When SrReN3 (space group C2/c) is calculated with r2SCAN, the ΔHf is -0.69 eV per atom. When Zn3Ta2O8 (space group C2/c) is calculated with HSE06, the ΔHf is -2.32 eV per atom. When DySnSbO6 (space group P312) is calculated with r2SCAN, the ΔHf is -2.36 eV per atom. When TiNb2C3 (space group C2/m) is calculated with r2SCAN, the ΔHf is -0.78 eV per atom. We ran r2SCAN on PtZnGa (space group Pnma) and found that its ΔHf is -0.55 eV per atom. We ran HSE06 on KCr3O8 (space group C2/m) and found that its ΔHf is -1.76 eV per atom. When TbRh3In2 (space group P-3m1) is calculated with r2SCAN, the ΔHf is -0.73 eV per atom. When Sr4Al6O12S (space group I-43m) is calculated with r2SCAN, the ΔHf is -3.25 eV per atom. When Cu2SnSe2S (space group Cc) is calculated with r2SCAN, the ΔHf is -0.37 eV per atom. When Ba3Ag3Cd2 (space group Cmcm) is calculated with r2SCAN, the ΔHf is -0.30 eV per atom. When LaCoAsH (space group P4/nmm) is calculated with r2SCAN, the ΔHf is -0.85 eV per atom. We ran r2SCAN+rVV10 on In2GeTe (space group R-3m) and found that its ΔHf is -0.08 eV per atom.